{"formula": "Rh6Ba4O19", "sg": "No. 197", "case": "wavelength: 633, thickness: 10", "xc": "r2SCAN, from the optical spectrum", "free-carrier plasma frequency ωp [eV]": 0.80}
{"formula": "Zr3GeO", "sg": "No. 63", "xc": "r2SCAN, from the optical spectrum", "free-carrier plasma frequency ωp [eV]": 3.01}
{"formula": "LaCaSiI3", "sg": "No. 156", "xc": "r2SCAN, from the optical spectrum", "free-carrier plasma frequency ωp [eV]": 2.37}
{"formula": "AcTe3", "sg": "No. 63", "case": "wavelength: 633, thickness: 10", "xc": "r2SCAN+rVV10, from the optical spectrum", "free-carrier plasma frequency ωp [eV]": 5.71}
{"formula": "Au3Mg", "sg": "No. 221", "case": "wavelength: 633, thickness: 10", "xc": "r2SCAN, from the optical spectrum", "free-carrier plasma frequency ωp [eV]": 8.36}
{"formula": "MgBi2O", "sg": "Pmna", "xc": "r2SCAN, from the optical spectrum", "free-carrier plasma frequency ωp [eV]": 2.17}
{"formula": "AgBr2", "sg": "No. 129", "xc": "r2SCAN, from the optical spectrum", "free-carrier plasma frequency ωp [eV]": 4.98}
{"formula": "Ti2Mg4O3N3", "sg": "No. 164", "xc": "r2SCAN, from the optical spectrum", "free-carrier plasma frequency ωp [eV]": 2.71}
{"formula": "Mo2C8O2NCl4", "sg": "No. 65", "xc": "r2SCAN, from the optical spectrum", "free-carrier plasma frequency ωp [eV]": 3.56}
{"formula": "Ca2Nd2O3N", "sg": "R-3m", "xc": "r2SCAN, from the optical spectrum", "free-carrier plasma frequency ωp [eV]": 3.59}
{"formula": "Ge3Te2Cl6", "sg": "No. 147", "case": "wavelength: 555, thickness: 200", "xc": "PBEsol, from the optical spectrum", "free-carrier plasma frequency ωp [eV]": 1.76}
{"formula": "CaCu4As2", "sg": "R-3m", "xc": "r2SCAN, from the optical spectrum", "free-carrier plasma frequency ωp [eV]": 3.22}
{"formula": "Mo7TaK8O24", "sg": "No. 123", "xc": "r2SCAN, from the optical spectrum", "free-carrier plasma frequency ωp [eV]": 3.92}
{"formula": "WTaBaCsO6", "sg": "No. 216", "xc": "r2SCAN, from the optical spectrum", "free-carrier plasma frequency ωp [eV]": 2.79}
{"formula": "Ca6Ti3Ta5N14", "sg": "P2/m", "case": "wavelength: 555, thickness: 200", "xc": "r2SCAN, from the optical spectrum", "free-carrier plasma frequency ωp [eV]": 4.13}
{"formula": "Hf3ZrO", "sg": "Cm", "xc": "r2SCAN, from the optical spectrum", "free-carrier plasma frequency ωp [eV]": 2.40}
{"formula": "CuLi", "sg": "No. 221", "xc": "r2SCAN, from the optical spectrum", "free-carrier plasma frequency ωp [eV]": 7.94}
{"formula": "RhSmCa2", "sg": "No. 156", "xc": "r2SCAN, from the optical spectrum", "free-carrier plasma frequency ωp [eV]": 2.27}
{"formula": "HfK2Te2Br", "sg": "No. 164", "xc": "r2SCAN+rVV10, from the optical spectrum", "free-carrier plasma frequency ωp [eV]": 2.63}
{"formula": "Bi2O4F", "sg": "No. 15", "xc": "r2SCAN+rVV10, from the optical spectrum", "free-carrier plasma frequency ωp [eV]": 2.49}
{"formula": "FeTi", "sg": "No. 221", "case": "wavelength: 633, thickness: 10", "xc": "r2SCAN, from the optical spectrum", "free-carrier plasma frequency ωp [eV]": 3.70}
{"formula": "InMg3O4", "sg": "No. 221", "xc": "r2SCAN, from the optical spectrum", "free-carrier plasma frequency ωp [eV]": 3.69}
{"formula": "Sc4Ca6Li2O11", "sg": "No. 164", "xc": "r2SCAN, from the optical spectrum", "free-carrier plasma frequency ωp [eV]": 2.42}
{"formula": "Bi4Sn4MgY4Li3", "sg": "No. 38", "xc": "r2SCAN+rVV10, from the optical spectrum", "free-carrier plasma frequency ωp [eV]": 3.89}
{"formula": "Ta3TiSr4O12", "sg": "No. 123", "case": "wavelength: 633, thickness: 10", "xc": "r2SCAN, from the optical spectrum", "free-carrier plasma frequency ωp [eV]": 3.23}
{"formula": "Cd17La2", "sg": "No. 166", "xc": "r2SCAN, from the optical spectrum", "free-carrier plasma frequency ωp [eV]": 3.69}
{"formula": "Y3SrTe4", "sg": "No. 166", "xc": "r2SCAN, from the optical spectrum", "free-carrier plasma frequency ωp [eV]": 3.95}
{"formula": "Pd2Ba3", "sg": "No. 164", "xc": "r2SCAN, from the optical spectrum", "free-carrier plasma frequency ωp [eV]": 2.27}
{"formula": "Sc4CO3", "sg": "R-3m", "xc": "r2SCAN, from the optical spectrum", "free-carrier plasma frequency ωp [eV]": 4.28}
{"formula": "MgAl2Zr7N11", "sg": "Cm", "case": "wavelength: 555, thickness: 200", "xc": "r2SCAN, from the optical spectrum", "free-carrier plasma frequency ωp [eV]": 2.91}
{"formula": "Cu2Ba3Li2KPo2Te6", "sg": "No. 35", "case": "wavelength: 633, thickness: 10", "xc": "r2SCAN, from the optical spectrum", "free-carrier plasma frequency ωp [eV]": 4.58}
{"formula": "Cu5Li2S5", "sg": "No. 194", "xc": "r2SCAN, from the optical spectrum", "free-carrier plasma frequency ωp [eV]": 3.18}